Calculated properties

DFT-LDA gives Nb2Fe (I4/mcm) a calculated electronic band gap of 0.00 eV.
HSE12 gives the (11-20) surface of ScPtSn (P63mc) (9.0 Å film) a calculated electronic band gap of 0.00 eV.
HISS+SOC gives the (10-11) surface of RbBS2 (R-3c) (11.2 Å film) a calculated electronic band gap of 4.00 eV.
TASK predicts that a sheet of USb2O6 (C2/m) (2 layers) has a calculated electronic band gap of 2.09 eV.
DFT (PBEsol) gives Ni₉LuYMg (R3m) a calculated electronic band gap of 0.00 eV.
hybrid DFT (HSE06) gives ZnTi₂O (Cmcm) a calculated electronic band gap of 0.00 eV.
DFT (PBEsol) gives the (010) surface of Ga₂In₃P₄Sb (Cm) (t_film = 4.1 Å) a calculated electronic band gap of 1.64 eV.
DFT (r2SCAN) gives the (100) surface of Zr₂Te (C2/m) (t_film = 15.2 Å) a calculated electronic band gap of 0.00 eV.